DFT results

Gd2TeO6 [P212121]
functional: DFT (r2SCAN)
K/μ: 2.21
v_l: 5.50 km/s
transverse elastic wave velocity v_t: 2.92 km/s
mean sound speed: 3.27 km/s
θ_D: 407 K
κ_ph,min: 1.1 W/m-K

cubic ordered Mg0.5Zn0.5Cu2 [F-43m, No. 216]
functional: DFT (r2SCAN)
remark: metallic, and in good metals electrons carry most of the heat
K/μ: 3.15
v_l: 4.80 km/s
transverse elastic wave velocity v_t: 2.27 km/s
mean sound speed: 2.55 km/s
θ_D: 320 K
κ_ph,min: 0.92 W/m-K

monoclinic gallium telluride Ga2Te3 [P21/c, No. 14]
functional: r2SCAN+rVV10
K/μ: 1.92
v_l: 2.47 km/s
transverse elastic wave velocity v_t: 1.37 km/s
mean sound speed: 1.52 km/s
θ_D: 142 K
κ_ph,min: 0.28 W/m-K
measured: Ga2Te3 (zinc-blende, F-43m): Debye temperature 245 K (polycrystal, from elastic constants, sound velocities)

Sr2InGa [P21/m]
functional: DFT (r2SCAN)
remark: metallic, and in good metals electrons carry most of the heat
K/μ: 1.45
v_l: 3.58 km/s
transverse elastic wave velocity v_t: 2.14 km/s
mean sound speed: 2.37 km/s
θ_D: 219 K
κ_ph,min: 0.42 W/m-K

monoclinic Rh-Au-Zn compound RhAu2Zn6 [C2/m, No. 12]
functional: DFT (r2SCAN)
remark: metallic, and in good metals electrons carry most of the heat
K/μ: 3.50
v_l: 4.08 km/s
transverse elastic wave velocity v_t: 1.85 km/s
mean sound speed: 2.09 km/s
θ_D: 255 K
κ_ph,min: 0.73 W/m-K

tetragonal calcium rhodium platinum silicide Ca2RhPt3Si4 [P-4m2, No. 115]
functional: DFT (r2SCAN)
remark: metallic, and in good metals electrons carry most of the heat
K/μ: 2.34
v_l: 5.15 km/s
transverse elastic wave velocity v_t: 2.69 km/s
mean sound speed: 3.01 km/s
θ_D: 348 K
κ_ph,min: 0.89 W/m-K

Ba13Au2 [P-1]
functional: DFT (r2SCAN)
remark: metallic, and in good metals electrons carry most of the heat
K/μ: 1.88
v_l: 1.98 km/s
transverse elastic wave velocity v_t: 1.10 km/s
mean sound speed: 1.23 km/s
θ_D: 93 K
κ_ph,min: 0.15 W/m-K

orthorhombic barium samarium cobalt oxide BaSm2CoO5 [Immm, No. 71]
functional: r2SCAN+U
K/μ: 2.14
v_l: 5.49 km/s
transverse elastic wave velocity v_t: 2.94 km/s
mean sound speed: 3.29 km/s
θ_D: 401 K
κ_ph,min: 1.1 W/m-K

orthorhombic Ti-Mo-Zn compound Ti6MoZn5 [Cmmm, No. 65]
functional: DFT (r2SCAN)
remark: metallic, and in good metals electrons carry most of the heat
K/μ: 2.55
v_l: 5.61 km/s
transverse elastic wave velocity v_t: 2.85 km/s
mean sound speed: 3.19 km/s
θ_D: 382 K
κ_ph,min: 1.0 W/m-K

ZrV2P [Cmcm]
functional: DFT (r2SCAN)
remark: metallic, and in good metals electrons carry most of the heat
K/μ: 1.60
v_l: 7.24 km/s
transverse elastic wave velocity v_t: 4.22 km/s
mean sound speed: 4.69 km/s
θ_D: 564 K
κ_ph,min: 1.4 W/m-K

SrNi2 [C2/m]
functional: DFT (r2SCAN)
remark: metallic, and in good metals electrons carry most of the heat
K/μ: 2.55
v_l: 4.19 km/s
transverse elastic wave velocity v_t: 2.12 km/s
mean sound speed: 2.38 km/s
θ_D: 264 K
κ_ph,min: 0.65 W/m-K

PdAgAuIn [I-4m2]
functional: DFT (r2SCAN)
remark: metallic, and in good metals electrons carry most of the heat
K/μ: 5.42
v_l: 3.58 km/s
transverse elastic wave velocity v_t: 1.38 km/s
mean sound speed: 1.56 km/s
θ_D: 180 K
κ_ph,min: 0.53 W/m-K

LiScSi2O6 clinopyroxene [C2/c, No. 15]
functional: DFT (r2SCAN)
K/μ: 1.70
v_l: 8.08 km/s
transverse elastic wave velocity v_t: 4.64 km/s
mean sound speed: 5.16 km/s
θ_D: 689 K
κ_ph,min: 1.9 W/m-K

Na4BaSi2Se6 [C2]
functional: r2SCAN+rVV10
K/μ: 1.61
v_l: 3.68 km/s
transverse elastic wave velocity v_t: 2.15 km/s
mean sound speed: 2.38 km/s
θ_D: 239 K
κ_ph,min: 0.51 W/m-K

cubic cesium lanthanum fluoride CsLa3F10 [Fm-3m, No. 225]
functional: DFT (r2SCAN)
K/μ: 2.30
v_l: 4.81 km/s
transverse elastic wave velocity v_t: 2.52 km/s
mean sound speed: 2.82 km/s
θ_D: 327 K
κ_ph,min: 0.83 W/m-K

SrCuIn4 [Cmcm]
functional: DFT (r2SCAN)
remark: metallic, and in good metals electrons carry most of the heat
K/μ: 1.88
v_l: 3.52 km/s
transverse elastic wave velocity v_t: 1.96 km/s
mean sound speed: 2.19 km/s
θ_D: 225 K
κ_ph,min: 0.49 W/m-K

sulvanite Cu3VS4
functional: DFT (r2SCAN)
K/μ: 1.67
v_l: 4.61 km/s
transverse elastic wave velocity v_t: 2.66 km/s
mean sound speed: 2.95 km/s
θ_D: 327 K
κ_ph,min: 0.76 W/m-K

monoclinic Ta-Ni-Ga compound TaNi4Ga [C2/m, No. 12]
functional: DFT (r2SCAN)
remark: metallic, and in good metals electrons carry most of the heat
K/μ: 2.80
v_l: 5.33 km/s
transverse elastic wave velocity v_t: 2.62 km/s
mean sound speed: 2.94 km/s
θ_D: 382 K
κ_ph,min: 1.1 W/m-K

ZrTi5 [P-62m]
functional: DFT (r2SCAN)
remark: metallic, and in good metals electrons carry most of the heat
K/μ: 2.53
v_l: 5.84 km/s
transverse elastic wave velocity v_t: 2.97 km/s
mean sound speed: 3.33 km/s
θ_D: 376 K
κ_ph,min: 0.94 W/m-K

In4Ga [P-1]
functional: DFT (r2SCAN)
remark: metallic, and in good metals electrons carry most of the heat
K/μ: 6.75
v_l: 2.62 km/s
transverse elastic wave velocity v_t: 0.92 km/s
mean sound speed: 1.05 km/s
θ_D: 107 K
κ_ph,min: 0.29 W/m-K

tetragonal Mg-Ga-Al compound MgGa6Al [P4/mmm, No. 123]
functional: DFT (r2SCAN)
remark: metallic, and in good metals electrons carry most of the heat
K/μ: 6.69
v_l: 3.62 km/s
transverse elastic wave velocity v_t: 1.28 km/s
mean sound speed: 1.45 km/s
θ_D: 167 K
κ_ph,min: 0.51 W/m-K

orthorhombic Cu-Au compound Cu5Au [Cmmm, No. 65]
functional: DFT (r2SCAN)
remark: metallic, and in good metals electrons carry most of the heat
K/μ: 3.20
v_l: 4.48 km/s
transverse elastic wave velocity v_t: 2.10 km/s
mean sound speed: 2.37 km/s
θ_D: 304 K
κ_ph,min: 0.90 W/m-K

RbYbO2 [R-3m]
functional: DFT (r2SCAN)
K/μ: 1.67
v_l: 4.72 km/s
transverse elastic wave velocity v_t: 2.72 km/s
mean sound speed: 3.02 km/s
θ_D: 354 K
κ_ph,min: 0.87 W/m-K

trigonal indium aluminum iridium oxide InAlIrO6 [P-31c, No. 163]
functional: DFT (r2SCAN)
K/μ: 2.12
v_l: 6.40 km/s
transverse elastic wave velocity v_t: 3.44 km/s
mean sound speed: 3.84 km/s
θ_D: 516 K
κ_ph,min: 1.5 W/m-K